DFT results

C3 Hf2 Ti1 (space group I4/mmm) by DFT (PBEsol) -> calculated band gap E$_{g}$ 0.00 eV
Ga1 In4 P3 Sb2 (space group Cm) by DFT (PBEsol) -> calculated band gap E$_{g}$ 0.00 eV
orthorhombic MgSiN$_{2}$ by PBE0@PBE -> calculated band gap E$_{g}$ 6.19 eV [observed: band gap 5.6 eV (X-ray emission and absorption)]
Au1 Ga1 Zn1 (space group P$\bar{6}$2m) by DFT (r2SCAN) -> calculated band gap E$_{g}$ 0.00 eV
InSb, (10-10) film, about 12 Å thick by rVV10 -> calculated band gap E$_{g}$ 0.49 eV
Bi1 I1 Se1 (space group Pnma) by HSE06+D3(BJ) -> calculated band gap E$_{g}$ 2.24 eV [observed: optical gap 1.28 eV (optical absorption)]
Ba1 Pt1 Si3 (space group I4mm), (100) slab, 4.4 Å film by DFT (r2SCAN) -> calculated band gap E$_{g}$ 0.00 eV [observed: bulk Ba1 Pt1 Si3 (BaNiSn3 type, I4mm): band gap 0 eV (a metal, no gap)]
WTiV2O8 (space group Pm) by DFT (PBE) -> calculated band gap E$_{g}$ 0.00 eV